formula  space group  functional  result
wurtzite-stannite CZGS  Pmn2<sub>1</sub>, No. 31  r²SCAN  rms displacement along one axis at 0 K (Cu) 0.052 Å; rms displacement along one axis at 0 K (Zn) 0.048 Å; rms displacement along one axis at 0 K (Ge) 0.040 Å; rms displacement along one axis at 0 K (S) 0.049 Å
CrGa<sub>2</sub>NiO<sub>6</sub>  C2/c, No. 15  r2SCAN+U  rms displacement along one axis at 0 K (Ni) 0.038 Å; rms displacement along one axis at 0 K (Ga) 0.036 Å; rms displacement along one axis at 0 K (Cr) 0.036 Å; rms displacement along one axis at 0 K (O) 0.053 Å
barium titanium oxide  P2<sub>1</sub>/m, No. 11  r²SCAN  rms displacement along one axis at 0 K (Ba) 0.039 Å; rms displacement along one axis at 0 K (Ti) 0.041 Å; rms displacement along one axis at 0 K (O) 0.066 Å
Ca2Mg5Si8O22F2  C2/m  r²SCAN  rms displacement along one axis at 0 K (Ca) 0.049 Å; rms displacement along one axis at 0 K (Mg) 0.049 Å; rms displacement along one axis at 0 K (Si) 0.040 Å; rms displacement along one axis at 0 K (O) 0.054 Å; rms displacement along one axis at 0 K (F) 0.058 Å
Ga<sub>2</sub>Se<sub>2</sub>S  Cc, No. 9  r²SCAN  rms displacement along one axis at 0 K (Ga) 0.045 Å; rms displacement along one axis at 0 K (Se) 0.046 Å; rms displacement along one axis at 0 K (S) 0.052 Å
cobalt carbodiimide  P6<sub>3</sub>/mmc, No. 194  r²SCAN  rms displacement along one axis at 0 K (Co) 0.042 Å; rms displacement along one axis at 0 K (C) 0.055 Å; rms displacement along one axis at 0 K (N) 0.060 Å
Ni<sub>4</sub>YSi  Cmmm, No. 65  r²SCAN  rms displacement along one axis at 0 K (Y) 0.038 Å; rms displacement along one axis at 0 K (Ni) 0.041 Å; rms displacement along one axis at 0 K (Si) 0.047 Å
Ta<sub>3</sub>Ge  P4<sub>2</sub>/n, No. 86  r²SCAN  rms displacement along one axis at 0 K (Ta) 0.028 Å; rms displacement along one axis at 0 K (Ge) 0.034 Å